First-principles data

1. Pd5Al3(041) surface (Pbam, #55): r²SCAN work function 4.8 eV
2. Al3Ge2As3 (R3m, #160): HSE calculated band gap 1.5 eV
3. CaTe2 (Pa-3): HSE calculated least direct gap 2.65 eV
4. WSbI (P63mc, #186): r²SCAN+rVV10 shear modulus 34 GPa, Young's modulus 81 GPa
5. Hg2Ni3TeO8 (R-3m, #166): r²SCAN+U free path beyond which half of the heat is carried at 300 K by the Boltzmann equation in r2SCAN+U 13.2 nm, share of the heat-carrying phonons' scattering that is by four-phonon collisions at 300 K by the Boltzmann equation in r2SCAN+U 15.0 %
6. AlTi4N5 (R-3m, #166): r²SCAN density 5.17 g/cm³, energy above competing phases 60 meV/atom, cohesive energy 6.45 eV/atom, states at Fermi level 0.32 per eV per atom
7. CsAgSiTe3 (C2/m, #12): HSE calculated least direct gap 1.30 eV
8. Ca4CoHf5Ti5SbO28 (P1): HSE calculated least direct gap 4.35 eV, calculated band gap with spin-orbit coupling 4.31 eV
9. Ag3IO6 (C2/m), (110) surface: r²SCAN surface energy 0.5 J/m2
10. GeSiC2 (Pmc21): DD-r²SCANH with spin-orbit coupling calculated band gap 3.3 eV
11. Pb3LaTiNb3O14 (P1, #1): HSE calculated band gap 2.8 eV
12. Ni2B (Fm-3m, #225), spin-orbit: if heavy: r²SCAN phonon-limited resistivity at 300 K along the best direction 5.69 μΩ cm, ratio of the highest to the lowest resistivity by direction 1.00, phonon-limited resistivity at 77 K by Ziman's formula in r2SCAN, with any correction for spin-orbit coupling 0.69 μΩ cm, rise of the phonon-limited resistivity with temperature at 300 K in r2SCAN, with any correction for spin-orbit coupling 0.405 % per K, Drude lifetime of the electrons at 300 K in r2SCAN, with any correction for spin-orbit coupling 21.9 fs, plasma energy in r2SCAN, with any correction for spin-orbit coupling 6.26 eV
13. Mo3O3N (P63/m, #176): Meep, on r²SCAN wire-grid extinction ratio at 193 nm 38.8 dB, wire-grid transmittance at 193 nm 26 %
14. PdS (P63/mmc): r²SCAN energy of formation -0.2 eV/atom; vs expt.: PdS (P42/m): formation enthalpy = -18 kcal/mol (298 K)
15. Mo4N2H(100) surface (I-4m2, #119): r²SCAN surface energy 1.8 J/m2
16. PrNdTe2 (R-3m, #166): r²SCAN+rVV10 ratio of the second-greatest to the greatest of the three principal plasma energies 1, share of sunlight that a flat surface absorbs 42 %, plasmonic quality −ε1/ε2 at 800 nm 3.15, reflectance at 800 nm 82 %, contrast of the reflectance between polarisations at 800 nm 0 points
17. MgTi2Ta2N6 (C2): r²SCAN bulk modulus 227 GPa
18. CsAl3SnSb2 (Ama2, #40): r²SCAN density 4.21 g/cm³, energy above competing phases 52 meV/atom, cohesive energy 3.08 eV/atom
19. anti-NiAs-type RhB(10-12) surface: r²SCAN work function 5.0 eV
20. WMoTe4 (Cm, #8), temperature: 600, bands: hse06, carriers: holes, doping: 19: derived from AMSET without the carriers' screening of phonons (r²SCAN's bands fitted to HSE06's, with spin-orbit coupling), and from the phonons' Boltzmann equation (r²SCAN+rVV10) peak figure of merit with holes at 600 K for the lattice scaled from 300 K 0.24
21. BiAsO3 (P-1): r²SCAN+D4 lowest optical vibration at Γ 58 cm⁻¹, highest vibration at Γ, with the longitudinal shift 781 cm⁻¹
22. zinc-blende CdSe (F-43m): HSE calculated least direct gap 1.47 eV, density 5.48 g/cm³, energy above competing phases -432 meV/atom; vs expt.: band gap = 1.7 eV (sphalerite, 300 K, direct), density = 5.67 g/cm³ (zincblende)
23. DyTcB2 (Pnma, #62): r²SCAN+rVV10 volume 13 Å³/atom
24. wurtzite GaAs: r²SCAN density 5.28 g/cm³, energy above competing phases 11 meV/atom, cohesive energy 3.30 eV/atom; vs expt.: GaAs (F-43m): cohesive energy = 3.17 eV per atom (enthalpy of atomisation); GaAs (cubic, F-43m): density = 5.3 g/cm³ (single crystal)